r2SCAN with HSE06 band edges run on Ca5O6Zn (No. 12) finished: p-type pinning energy E_pin(p) − E_VBM = 0.64 eV, n-type pinning energy below the conduction band minimum = 1.58 eV
r2SCAN+rVV10 with HSE06 band edges run on As2Ca2Mg (No. 36) finished: p-type pinning energy E_pin(p) − E_VBM = 0.31 eV, n-type pinning energy below the conduction band minimum = -0.15 eV
r2SCAN+rVV10 with HSE06 band edges run on BiI3 (No. 162) finished: p-type pinning energy E_pin(p) − E_VBM = 0.50 eV
r2SCAN with HSE06 band edges run on MgO6PdPt2 (No. 65) (remark: only lower bounds) finished: p-type pinning energy E_pin(p) − E_VBM = -0.30 eV, n-type pinning energy below the conduction band minimum = 0.68 eV
r2SCAN with HSE06 band edges run on Ge2In6O9Pt (No. 225) finished: p-type pinning energy E_pin(p) − E_VBM = 0.78 eV, n-type pinning energy below the conduction band minimum = -0.09 eV
r2SCAN+rVV10 with HSE06 band edges run on GaAlSb2 (R3m) finished: p-type pinning energy E_pin(p) − E_VBM = -0.70 eV, n-type pinning energy below the conduction band minimum = -0.25 eV
r2SCAN with HSE06 band edges run on Al2MgN4Si (No. 121) finished: p-type pinning energy E_pin(p) − E_VBM = 1.95 eV, n-type pinning energy below the conduction band minimum = 0.00 eV
r2SCAN+rVV10 with HSE06 band edges run on Ba2Bi2Ca (No. 36) finished: p-type pinning energy E_pin(p) − E_VBM = 0.59 eV, n-type pinning energy below the conduction band minimum = -0.30 eV